formula, system, functional, remark, result
"4H-SiC(11-20), otherwise H-terminated", "reaction SiHCl3(g) → SiHCl2* + Cl* (dissociative adsorption; SiHCl2 goes to the C atom and Cl to the Si atom) at two bonded surface atoms (bare Si and bare C), 1.07 nm² cell", ωB97M-V//r2SCAN+rVV10, not checked against measurements, E_ads of the unreacted molecule (negative = bound) -0.64 eV; reaction energy from separated reactants to product -2.66 eV
mono-F-terminated Si(100)-(2×1) (one F bonded to each dimer atom), "etch step F2(g) → F (on a further Si) + F (on its neighbour Ge and a further Si), with the surface's Ge-Si parted (the first reaction of F2 near the Si-Ge dimer bond of (*Ge)2(*GeF)SiF; Ge in place of three of the site's Si neighbours), 1.18 nm² cell", RPBE//r2SCAN+rVV10, not checked against measurements, "adsorption energy E_ads prior to reaction, with negative values for exothermic adsorption 0.26 eV; reaction energy relative to the separated reactants -4.91 eV"
α-cristobalite SiO2(101) with 4.9 NH2 per nm², "reaction N-H* + SiCl4 → N-SiCl3* + HCl (first ligand exchange), 1.63 nm² cell", HSE06-D3(BJ)//r2SCAN+rVV10, "not checked against measurements; the surface is metastable, as it has a lower form", binding energy of the reactant to the surface (negative if bound) -0.53 eV; reaction energy from separated reactants to separated products -0.22 eV; E(separated products) − E(separated reactants) at the best site found -0.31 eV; reaction energy from isolated reactants to adsorbed products (before desorption) -0.42 eV; desorption energy of the gaseous byproduct 0.20 eV
clean m-HfO2(001), "etch step *HfF3 + HF(g) → *HfF3-F + H (on 1 OH) (HF splitting its H-F bond; once the site has reacted with 3 HF), 1.06 nm² cell", RPBE//r2SCAN+rVV10, "not checked against measurements; the surface is metastable, as it has a lower form", "adsorption energy E_ads prior to reaction, with negative values for exothermic adsorption -0.39 eV; reaction energy relative to the separated reactants -0.77 eV"
"AlN(10-10) with Al-NH2 and N-H surface groups, one on each top Al and N atom", "reaction N-H* + AlMe2(OiPr) → N-AlMe(OiPr)* + CH4 (first ligand exchange), 0.93 nm² cell", ωB97M-V//r2SCAN+rVV10, not checked against measurements, "E_ads of the unreacted molecule (negative = bound) -1.78 eV; energy of the separated products relative to the separated reactants, at the best site found -2.99 eV"
clean Si(001)-(2×1), "reaction SiH4(g) → SiH3* + H* (dissociative adsorption) at the two atoms of one dimer (bare Ge and bare Ge), 2.36 nm² cell", HSE06-D3(BJ)//r2SCAN+rVV10, not checked against measurements, E_ads of the unreacted molecule (negative = bound) -0.53 eV; reaction energy from separated reactants to product -1.71 eV
β-Si3N4(0001) with 6.0 F and 6.0 NH per nm², "ligand transfer F* + HCl → Cl* + HF, which hands Cl to a top Si atom (originally bonded to 3 N and 1 F), 1.50 nm² cell", rev-vdW-DF2//r2SCAN+rVV10, not checked against measurements, "adsorption energy E_ads prior to reaction, with negative values for exothermic adsorption -0.22 eV; reaction energy from the separated reactants to the separated products 0.58 eV; reaction energy from the separated reactants to the adsorbed products, before desorption 0.37 eV; desorption energy of the product molecule 0.21 eV"
"unrelaxed (coherent) Si0.75Ge0.25(001)-(2×1) layer with the in-plane lattice of Si, −1.0% strain, H-terminated surface", "reaction Si3H8(g) + H* → SiH3* + Si2H6(g) (exchange with a surface group; the molecule's Si atom gives one of its own H atoms to the leaving group, and takes the surface's) at a surface Si atom, 2.36 nm² cell", RPBE//r2SCAN+rVV10, not checked against measurements; one random arrangement of the alloy, "E_ads of the unreacted molecule (negative = bound) 0.44 eV; reaction energy from separated reactants to separated products -0.07 eV; reaction energy from separated reactants to adsorbed products, before desorption 0.17 eV; desorption energy E_des (gaseous product) -0.25 eV"
"Ge(100) (clean, p(2×2), buckled dimers)", "etch step CH2F2(g) → CH2F (on 1 Ge) + F (on 1 Ge) (CH2F2 breaking its C-F bond), 1.28 nm² cell", r2SCAN+rVV10, not checked against measurements, adsorption energy ΔE_ads of the unreacted species (more negative = more strongly bound) -0.33 eV; product energy relative to the separated reactants -1.67 eV
"hydrogen-passivated (2×1) reconstruction of the silicon (001) surface, outside the reaction site", "reaction SiHCl3(g) → SiHCl2* + Cl* (dissociative adsorption; SiHCl2 goes to the Si atom and Cl to the Ga atom) at the two atoms of one dimer (bare Si and bare Ga), 2.36 nm² cell", HSE06-D3(BJ)//r2SCAN+rVV10, not checked against measurements, E_ads of the unreacted molecule (negative = bound) -0.58 eV
clean wurtzite ZnO(10-10) surface, "ligand transfer O* + COCl2 → O-COCl* + Cl*, which hands Cl to a top Zn atom (originally bonded to 3 O), 1.34 nm² cell", r2SCAN+rVV10, not checked against measurements, "adsorption energy E_ads prior to reaction, with negative values for exothermic adsorption -0.83 eV; reaction energy relative to the separated reactants -3.10 eV"
otherwise hydrogen-covered GaN(0001) surface, "reaction GaCl3(g) + NH2* → NH(GaCl2)* + HCl(g) (exchange with a surface group; the two bonds swap partners) at a surface Ga atom, H on three top atoms in four, a neighbouring Ga bears H, 1.05 nm² cell", r2SCAN+rVV10, not checked against measurements; the surface rearranged as it relaxed, "E_ads of the unreacted molecule (negative = bound) -2.49 eV; reaction energy from separated reactants to separated products -0.41 eV; reaction energy from separated reactants to adsorbed products, before desorption -0.78 eV; desorption energy E_des (gaseous product) 0.36 eV"